crystal & case & functional & remark & log10 of the forward rate constant (s⁻¹) from the ZPE-corrected barrier at 125 °C & log10 of the forward rate constant (s⁻¹) from the ZPE-corrected barrier at 400 °C \\
\hline
•Si≡C_3 centre near the polar-face 4H-SiC/SiO$_2$ interface & 0.8 Å into the 4H-SiC from interface 1, the Si face, (0001), of 4H-SiC against SiO2, total charge 0, reaction: Si-Cl + H2O → Si-OH + HCl & r2SCAN + transition-state theory with a kT/h prefactor & one path at one site in one model; an end point may not be fully relaxed; not checked against measurements & -6.3 & 1.8 \\